Calculated properties

Task: estimate the SG4 result for Pd8Al2Sb (palladium aluminum antimonide) (C2/m).
Answer: density of states within about 0.4 eV of the Fermi level 0.423 states/eV per atom

Task: estimate the DFT-HSE06 result for Ga_Ge in NbNiGe (niobium nickel germanide) (I4/mmm) (substituted fraction x = 1/10).
Answer: density of states within about 0.4 eV of the Fermi level 0.480 states/eV per atom